Density, by material and method

defect chalcopyrite HgGa2Te4: calculated: PBEsol 6.44 g/cm³; r2SCAN 6.17 g/cm³; HSEsol 6.45 g/cm³ | experiment: 6.42 g/cm³ (tetragonal defect chalcopyrite type, directly measured density); 6.481 g/cm³ (tetragonal defect chalcopyrite type, X-ray density)
CaTa4O11 (P6322): calculated: HSE06 7.61 g/cm³; r2SCANh 7.63 g/cm³; r2SCAN 7.58 g/cm³ | experiment: 7.58 g/cm³ (directly measured density); 7.6 g/cm³ (X-ray density); 7.54 g/cm³ (calciotantite)
skutterudite RhSb3: calculated: PBEsol 7.864 g/cm³; LDA 7.987 g/cm³; r2SCAN+rVV10 7.79 g/cm³ | experiment: 7.9 g/cm³ (skutterudite, 298 K, X-ray density); 7.96 g/cm³ (X-ray)
chalcopyrite ZnSiP2: calculated: LDA 3.532 g/cm³; PBEsol 3.443 g/cm³; PBE 3.337 g/cm³ | experiment: 3.39 g/cm³ (X-ray); 3.35 g/cm³ (chalcopyrite, pycnometric); 3.391 g/cm³ (chalcopyrite, X-ray)
Pb4O2(SO4)(OH)2 (P-1): calculated: r2SCAN+rVV10 7.23 g/cm³ | experiment: 6.9 g/cm³ (powder, given as specific gravity); 7.065 g/cm³ (kennygayite, triclinic, calculated from X-ray cell)
TcAl6 (Cmcm): calculated: r2SCAN 3.88 g/cm³; LDA 3.96 g/cm³ | experiment: 3.83 g/cm³ (X-ray)
Ti3SiC2 (P63/mmc): calculated: PBEsol 4.61 g/cm³; r2SCAN 4.51 g/cm³; PBE 4.482 g/cm³ | experiment: 4.51 g/cm³
B2 MgAg (Pm-3m): calculated: r2SCAN 6.09 g/cm³; PBE 5.925 g/cm³; PBEsol 6.205 g/cm³ | experiment: 6.042 g/cm³ (single crystal, 298 K); 6.05 g/cm³ (beta', single crystal, 250 K)
RbAu (Pm-3m): calculated: PBEsol 7.127 g/cm³; PBE 6.348 g/cm³; r2SCAN 6.82 g/cm³ | experiment: 6.78 g/cm³ (CsCl type)
berlinite (AlPO4): calculated: r2SCAN+rVV10 2.69 g/cm³; PBEsol 2.557 g/cm³; derived from the RPA on the volume (on r2SCAN's orbitals) 2.62 g/cm³ | experiment: 2.56 g/cm³ (berlinite); 2.566 g/cm³ (trigonal, 293 K); 2.57 g/cm³ (berlinite)
Na2In2GeSe6 (Cc): calculated: r2SCAN+rVV10 4.37 g/cm³; r2SCAN 4.24 g/cm³ | experiment: 4.38 g/cm³ (monoclinic, calculated from X-ray cell)
Ge2S3Br2 (P-1): calculated: r2SCAN+rVV10 3.45 g/cm³ | experiment: 3.36 g/cm³ (triclinic, calculated from X-ray cell)